{"formula": "Sr2Ta2O7 (strontium pyrotantalate)", "sg": "C2/m", "xc": "OFR2", "CBM effective mass [m_e]": 0.55}
{"formula": "Ag2 I6 Te1", "sg": "P-31m", "case": "sheet, 1 layer", "xc": "MGGAC", "VBM depth below vacuum [eV]": 6.41}
{"formula": "Cu3Au-type Pd3Sn", "case": "gold atom occupying a tin lattice site (Au_Sn), 6.25% Au", "xc": "r²SCAN", "a [angstrom]": 4.000, "change in average atomic volume [%]": -0.092}
{"formula": "Mn1 O4 Pd1", "sg": "P21/c", "xc": "HSE12s", "theoretical max. energy gap near E_F [eV]": 1.725, "theoretical HOMO-LUMO energy gap ΔE_HL [eV]": 1.725, "max. atomic spin moment m_s [μB]": 2.754}